DFT results

When Y₂HfNiCu₂Al₃ [Amm2] is calculated with r2SCAN meta-GGA, the bare plasma frequency ωpl is 3.48 eV, the square root of the mean-square Fermi velocity is 3.53 ×10⁵ m/s, the interconnect figure of merit ρλ is 15.0 ×10⁻¹⁶ Ω m², the smallest intraband plasma frequency is 3.00 eV, the maximum plasma frequency is 4.24 eV and the resistivity scaling figure of merit ρλ for the best axis is 9.70 ×10⁻¹⁶ Ω m².
When Ba4PdSi3 [Pmm2] is calculated with r2SCAN meta-GGA, the bare plasma frequency ωpl is 2.11 eV, the square root of the mean-square Fermi velocity is 3.38 ×10⁵ m/s, the interconnect figure of merit ρλ is 43.8 ×10⁻¹⁶ Ω m², the smallest intraband plasma frequency is 0.69 eV, the maximum plasma frequency is 3.29 eV and the resistivity scaling figure of merit ρλ for the best axis is 19.4 ×10⁻¹⁶ Ω m².
We ran r2SCAN meta-GGA on Y6C2NTe3 [C2/m] and found that its bare plasma frequency ωpl is 2.62 eV, its square root of the mean-square Fermi velocity is 4.67 ×10⁵ m/s, its interconnect figure of merit ρλ is 35.4 ×10⁻¹⁶ Ω m², its smallest intraband plasma frequency is 1.68 eV, its maximum plasma frequency is 3.02 eV and its resistivity scaling figure of merit ρλ for the best axis is 28.0 ×10⁻¹⁶ Ω m².
We ran r2SCAN meta-GGA on Sc₃Ga₅ [Pnma] and found that its bare plasma frequency ωpl is 2.71 eV, its square root of the mean-square Fermi velocity is 3.31 ×10⁵ m/s, its interconnect figure of merit ρλ is 24.0 ×10⁻¹⁶ Ω m², its smallest intraband plasma frequency is 2.50 eV, its maximum plasma frequency is 2.87 eV and its resistivity scaling figure of merit ρλ for the best axis is 21.7 ×10⁻¹⁶ Ω m².
When LaPt₂Au₃ [Imm2] is calculated with r2SCAN meta-GGA, the bare plasma frequency ωpl is 2.39 eV, the square root of the mean-square Fermi velocity is 4.87 ×10⁵ m/s, the interconnect figure of merit ρλ is 45.3 ×10⁻¹⁶ Ω m², the smallest intraband plasma frequency is 2.18 eV, the maximum plasma frequency is 2.54 eV and the resistivity scaling figure of merit ρλ for the best axis is 40.8 ×10⁻¹⁶ Ω m².
When Ca₄PtGa₃ [Pmm2] is calculated with r2SCAN meta-GGA, the bare plasma frequency ωpl is 3.42 eV, the square root of the mean-square Fermi velocity is 4.48 ×10⁵ m/s, the interconnect figure of merit ρλ is 20.6 ×10⁻¹⁶ Ω m², the smallest intraband plasma frequency is 1.83 eV, the maximum plasma frequency is 4.51 eV and the resistivity scaling figure of merit ρλ for the best axis is 12.8 ×10⁻¹⁶ Ω m².
When Rh₁₈Zn₁₁B₈ [P4/mbm] is calculated with r2SCAN meta-GGA, the bare plasma frequency ωpl is 3.44 eV, the square root of the mean-square Fermi velocity is 4.60 ×10⁵ m/s, the interconnect figure of merit ρλ is 20.1 ×10⁻¹⁶ Ω m², the smallest intraband plasma frequency is 1.87 eV, the maximum plasma frequency is 5.33 eV and the resistivity scaling figure of merit ρλ for the best axis is 8.56 ×10⁻¹⁶ Ω m².
When La₂Pd₃ZnGa₄ [P4̄m2] is calculated with r2SCAN meta-GGA, the bare plasma frequency ωpl is 4.31 eV, the square root of the mean-square Fermi velocity is 4.48 ×10⁵ m/s, the interconnect figure of merit ρλ is 12.9 ×10⁻¹⁶ Ω m², the smallest intraband plasma frequency is 3.15 eV, the maximum plasma frequency is 4.79 eV and the resistivity scaling figure of merit ρλ for the best axis is 10.4 ×10⁻¹⁶ Ω m².